Calculated properties

[MS0] MnFe2 in P-3m1: D(E) averaged from about 0.4 eV below to about 0.4 eV above E_F = 0.720 states/eV per atom, spin polarization near E_F = 27.05 %, max. atomic spin moment m_s = 2.189 μB
[r2SCAN meta-GGA] GeAl2O4 in Ama2, neutral vacant O site (Va_O) (site 3 of 3), 42-atom cell, μ_i = μ_i(pure element): energy of formation = 6.32 eV